First-principles data

| Formula | Space group | Functional | Result |
|---|---|---|---|
| TaNb6Al | Pm-3 | r2SCAN | CIE L* 83; CIELAB a* 2; CIE 1976 b* coordinate 3; CIELAB chroma C* 3 |
| Hf2TaSe6 | C2/m | r2SCAN+rVV10 | B_0 37 GPa |